Computed values

Within optB86b-vdW, a bilayer of α-In2Se3-type Al2Se3 (fourfold side up) on α-In2Se3-type Al2Se3 (fourfold side down) in AbBcA CaBbC stacking (site letters run upward through the stack, cations lowercase and anions uppercase) (remark: not checked against measurements) is found to have an ω$_{shear}$ (rigid layers) of 12.4 cm-1 and a layer-breathing phonon frequency with the layers treated as rigid of 26.3 cm-1.
Within HSE06 on r2SCAN+rVV10 geometries, antipolar orthorhombic (Pbca) HfO2 with Y on 6.25% of the cation sites and compensating vacancies on 1.56% of the O sites (clamped to the polar phase's (001) plane at -3% biaxial strain, in its own lowest orientation, one quasi-random Hf30Y2O63 cell) (remark: not checked against measurements) is found to have a highest occupied level relative to that of the polar Pca2_1 film, aligned at the anions of -0.20 eV and a lowest unoccupied level relative to that of the polar Pca21 film, aligned at the anions of 0.32 eV.
the reaction NiCp(NO)* → Ni(cyclo[CCHCHCHCH])(NO)* + H* on Ni-terminated δ-Ni2Si(100) (axes b < a < c) precovered with 15.3 Si per nm² (simulation cell of 1.05 nm² in the surface plane) was studied in optB88-vdW//rev-vdW-DF2 (remark: this method puts whole depositions too far uphill; the surface itself rearranges; an adsorbed state may be short-lived), where its Δ$_r$E for separately adsorbed species equals -0.41 eV.
Within LAK on r2SCAN geometries, a Zn atom (bonded to 4 O; 2.88 Å from the defect) at interstitial H (charge -1; as H on metal; nearest metals In at 1.8 Å, In at 2.8 Å, Zn at 2.9 Å, Ga at 3.2 Å and In at 3.2 Å) in amorphous 10:1:1 indium-gallium-zinc oxide (remark: such values missed their lab check; a learned potential made the glass; usually not the lowest form at this charge; includes a lasting rearrangement of the glass) is found to have a ⁶⁷Zn quadrupolar coupling constant C_Q of -27.0 MHz.
Within LAK on r2SCAN geometries, silicon-doped Zn$_2$SnO$_4$ (P$_{4122}$) (Si on 6.25% of Sn sites, 7.7 × 10²⁰ Si atoms per cm³) (regularly spaced neutral dopants, constrained to the pristine r2SCAN cell, no SO coupling) (remark: not checked against measurements) is found to have a shift of the valence band maximum on doping, referenced to the host atomic cores of 0.016 eV, a VBM spectral weight of 98 %, a Si share of the VB edge of 0.0 %, a change in CBM energy due to doping, with the host atom cores as reference of 0.006 eV, an unfolded weight at the conduction band edge E$_c$ of 100 % and a Si character at the bottom of the conduction band of 0.7 %.
Within HSE06, a V_N–F complex near the Si$_3$N$_4$/polar GaN interface (interface 1 between GaN (Ga face, (0001)) and amorphous Si$_3$N$_4$, 1.5 Å into the Si$_3$N$_4$) (remark: one site in one model; the defect moves or rebonds away from this site) is found to have a net spin moment, q = +1 of 1 μB, a d(F–Si), shortest bond of the F atom, q = +1 of 1.723 angstrom, an atomic charge of F in the intrinsic atomic orbital basis, charge state +1 of -0.46 e and a max. Hirshfeld spin per atom (Si, q = +1) of 0.27 μB.
A Ga atom (neighbours O at 1.80, 1.84, 1.85 and 1.86 Å; nearest metal In at 2.97 Å; 4.5 Å from the defect) at an O vacancy holding one H (charge 0; as H on metal; the missing O was bonded to 2 Ga and 1 Zn; nearest metals Zn at 1.6 Å, Ga at 1.9 Å, Ga at 2.7 Å, Zn at 2.8 Å and Zn at 3.6 Å) in underdense amorphous InGaZnO$_4$ of density 5.24 g/cm³ was studied in LAK on r2SCAN geometries (remark: not checked against measurements; a learned potential made the glass; the isotropic part lacks core polarization; this form is never the stable one in HSE06), where its isotropic component of the ⁶⁹Ga hyperfine coupling tensor equals 49.7 MHz, its ⁶⁹Ga principal HFCC (smallest in magnitude) equals 47.0 MHz, its ⁶⁹Ga hyperfine coupling A$_{yy}$ (intermediate-magnitude principal value) equals 47.2 MHz and its gallium-69 principal hyperfine parameter A of largest magnitude equals 55.1 MHz.
F on O's site in hexagonal La2O3 in P-3m1 (on the O site with 6 La neighbours at a mean 2.73 Å, net spin 1 μB at charge 0 and 0 μB at charge -1, in a metastable form at charge -1) was studied in HSE06 + one-dimensional multiphonon theory (remark: such values missed their lab check badly, and real capture can be far faster), where its direct MPE electron capture cross section at 300 K (initial charge 0) equals 2.5e-15 cm², its direct MPE electron capture cross section at 150 K (initial charge 0) equals 1.5e-15 cm², its direct MPE electron capture cross section at 450 K (initial charge 0) equals 3.3e-15 cm², its electron capture coefficient C$_n$ at 300 K by direct multiphonon capture, initial charge state 0 equals 2.8e-08 cm³/s and its E$_a$ of the electron capture cross section around 300 K, defect initially in charge state 0 equals 0.02 eV.
Within ωB97X-D3(BJ), the transition state of the gas-phase protolysis Ru(C2H5)Cp(CO)2 + CH3CH2OH → Ru(CH3CH2O)Cp(CO)2 + C2H6 (singlet path) is found to have a bond-breaking Ru···C distance of 2.36 angstrom, a Ru-C Mayer bond order (breaking bond) of 0.48, a bond-breaking H···O distance of 1.37 angstrom, a H-O Mayer bond order (breaking bond) of 0.29, a length of the forming Ru–O bond of 2.17 angstrom and a Mayer bond order of the developing ruthenium–oxygen bond of 0.38.
Within HSE06 + a hydrogenic model with r2SCAN's band mass, a Se$_\text{Sb}$ center in indium antimonide InSb (remark: an unsure finite-size correction; spin-orbit coupling matters here, and is left out; this method missed its lab check) is found to have a (+/0) charge transition level above the VBM of 0.36 eV and a (+/0) charge transition level below the CBM of 0.00 eV.
titanium-doped Zn$_2$SnO$_4$ (P$_{4122}$) (Ti on 3.12% of Zn sites, 7.7 × 10²⁰ Ti atoms per cm³) (neutral dopant in a periodic supercell, site coordinated by 6 O, undoped r2SCAN lattice parameters, without SOC) was studied in TASK on r2SCAN geometries (remark: not checked against measurements), where its root-mean-square matrix element for electron scattering by dopants, multiplied by the cell volume, at wavevector transfer 0.63 Å⁻¹ and 1.11 eV from the band edge equals 17 eV Å³.
an α-In2Se3-type monolayer of AlGaSSe2 (Se-Al-S-Ga-Se from the bottom) (the polar form is the one with its fourfold metal below, in a form with the polarity reversed, on its own relaxed lattice) was studied in r2SCAN (remark: not checked against measurements; the polar form is unstable), where its energy relative to the polar phase equals -308.45 meV per 5-atom cell.
Within r2SCAN+rVV10, a Re adatom on Ir(100) is found to have a shortest adatom–Ir bond length at the global-minimum site of 2.44 angstrom, a vertical distance above the outermost atom of the clean surface, at the minimum-energy site of 1.54 angstrom, a Bader charge at the most stable site of 0.51 e and an adatom local spin magnetic moment, magnitude, by Hirshfeld analysis at the energetically most favorable site of 0.92 μB.
A Cu$_\text{i}$ center in iridium silicide IrSi in Pnma, orthorhombic was studied in PBEsol on r2SCAN geometries (remark: not checked against measurements), where its dissolution energy of Cu, referenced to bulk Cu equals 1.59 eV.
An O atom (bonded to C and Si of the surface) of reacted atomic O (turned into CH3O (with CH3 from the slab, on Si)) on amorphous SiO$_2$ terminated with 2.1 OSiMe3 and 2.1 OH per nm² (adsorbed at a surface density of 0.69 × 10¹⁴ per cm²) was studied in PBEsol ΔSCF on r2SCAN+rVV10 geometries (remark: not checked against measurements; one small patch, and a learned potential made the glass; the surface is metastable, as it has a lower form; other products may be lower), where its O 1s core-level shift with respect to O bound to 2 H atoms in gaseous H$_2$O equals -2.88 eV.
Within r2SCAN, an O atom (bonded to 1 In, 1 Ga and 2 Zn; 3.40 Å from the defect) at interstitial H (charge -1; as a hydroxyl; nearest metals Zn at 2.5 Å, Zn at 2.6 Å, Ga at 2.7 Å, In at 2.9 Å and Zn at 3.0 Å) in amorphous In-Ga-Zn oxide (In:Ga:Zn = 1:1:2) (remark: such values missed their lab check; a learned potential made the glass; metals trap two of the electrons, and in HSE06 such forms are almost never as stable as charge +1; includes a lasting rearrangement of the glass) is found to have a C_Q(¹⁷O) of 1.93 MHz and a η$_Q$ of 0.06.